DFT results

| Formula | Symmetry | Case | Functional | Remark | Result | lab value |
|---|---|---|---|---|---|---|
| TlPa3O8 | R-3m, no. 166 | - | PBEsol | - | D_calc 9.59 g/cc; ΔE vs. competing phases 48 meV/atom | - |
| aluminum diboride | P6/mmm, no. 191 | - | r2SCAN | - | shear modulus 125 GPa; Young's modulus of elasticity 309 GPa | Young's modulus = 412 GPa |
| Al2SiB2 | P63cm | (0001) surface | r2SCAN | may be polar | surface energy σ 1.46 J/m^2 | - |
| GaGe11F24 | P1, no. 1 | - | r2SCAN+D4 | - | K_0 15 GPa | - |